zinc sulphide (ZnS) [Cm, #8], Re_Zn defect (site 3 of 5), 1-in-15 replacement by DFT-PBEsol (remark: doubtful: the moment doesn't fit the electron count, so bands are partly filled on this k-mesh) → net magnetic moment of the simulation cell (spin only) 0.875 Bohr magnetons, largest local spin magnetic moment μ_spin 0.322 Bohr magnetons
W2MoS5Te [P3m1, #156], neutral Va_Mo defect, 36-site supercell by optB86b-vdW (remark: doubtful: the moment doesn't fit the electron count, so bands are partly filled on this k-mesh) → net magnetic moment of the simulation cell (spin only) 1.637 Bohr magnetons, largest local spin magnetic moment μ_spin 0.237 Bohr magnetons
InMnF3 [P-1, #2], Bi_Mn defect, 1-in-6 replacement by DFT-PBEsol (remark: not the ground state) → net magnetic moment of the simulation cell (spin only) 24 Bohr magnetons, largest local spin magnetic moment μ_spin 4.258 Bohr magnetons
WTi2O6 [C222], Nb substituting for W, 1 in 4 by HSE12s → net magnetic moment of the simulation cell (spin only) 7 Bohr magnetons, largest local spin magnetic moment μ_spin 0.690 Bohr magnetons
In3AlP2As2 [C2], neutral P-on-In antisite (site 2 of 2), 32-atom cell by HSE03 (remark: doubtful) → net magnetic moment of the simulation cell (spin only) 0.000 Bohr magnetons
In3GaSe3S, Zn_Ga defect in a sheet, 1-in-4 replacement by DFT (r2SCAN) → net magnetic moment of the simulation cell (spin only) 1 Bohr magnetons, largest local spin magnetic moment μ_spin 0.136 Bohr magnetons
4H-tin(IV) sulfide [P63mc, #186], Li_Sn defect, 1-in-8 replacement by r2SCAN+rVV10 → net magnetic moment of the simulation cell (spin only) 3 Bohr magnetons, largest local spin magnetic moment μ_spin 0.392 Bohr magnetons
In3Al3B2N8 [Cmm2], neutral N vacancy (site 4 of 4), 32-atom cell by OFR2 → net magnetic moment of the simulation cell (spin only) 1 Bohr magnetons, largest local spin magnetic moment μ_spin 0.107 Bohr magnetons
stannite-type Cu2HgGeS4, Pd_Cu defect, 1-in-8 replacement by DFT (r2SCAN) (remark: doubtful) → net magnetic moment of the simulation cell (spin only) 0.407 Bohr magnetons, largest local spin magnetic moment μ_spin 0.177 Bohr magnetons
Sn2PtS3Se3 [P3m1, #156], P_Se defect (site 1 of 3), 1-in-12 replacement by r2SCAN+D3(BJ) → net magnetic moment of the simulation cell (spin only) 1 Bohr magnetons, largest local spin magnetic moment μ_spin 0.316 Bohr magnetons
Y4Sc3InN8 [R3m, #160], neutral Va_Sc defect (site 3 of 3), 48-site supercell by BEEF-vdW (remark: doubtful: the moment doesn't fit the electron count, so bands are partly filled on this k-mesh) → net magnetic moment of the simulation cell (spin only) 2.545 Bohr magnetons, largest local spin magnetic moment μ_spin 0.244 Bohr magnetons
Pb4Se3Te [P4/mmm], Bi substituting for Te, 1 in 4 by SCAN (remark: doubtful) → net magnetic moment of the simulation cell (spin only) 0.381 Bohr magnetons, largest local spin magnetic moment μ_spin 0.074 Bohr magnetons